DFT results

Calculations on AlSiO3 (P-31m, #162) with DFT-r2SCAN yield a net spin moment of 0.00 μ_B/atom. With DFT-PBEsol, we obtain for a (0 1 -3)-oriented surface of strontium titanium tantalum carbide SrTi7Ta8C16 (P-1, #2) a workfunction of 3.52 eV.